{"formula": "Al3N2As", "sg": "I-4m2", "case": "at a (001) biaxial strain of -0.75%, indices referred to the ordered structure's axes", "xc": "vdW-DF-cx", "density of states within about 0.4 eV of the Fermi level [states/eV per atom]": 0.138}
{"formula": "Y2Rh3PdIn2", "sg": "P3m1", "case": "neutral In-on-Pd antisite, 32-atom cell", "xc": "r2SCAN+rVV10", "density of states within about 0.4 eV of the Fermi level [states/eV per atom]": 0.550}
{"formula": "Al2NbHf3C2", "sg": "P3m1", "case": "Ge incorporated on the Al sublattice (Ge(Al)) (next to 6 Al, 3 Hf and 3 Nb), site fraction 1/8", "xc": "r2SCAN meta-GGA", "density of states within about 0.4 eV of the Fermi level [states/eV per atom]": 0.299}
{"formula": "Zr3Nb2N5", "sg": "C2/m", "case": "neutral Nb-on-Zr antisite (site 1 of 2), 30-atom cell", "xc": "HSE06 hybrid DFT", "density of states within about 0.4 eV of the Fermi level [states/eV per atom]": 0.237}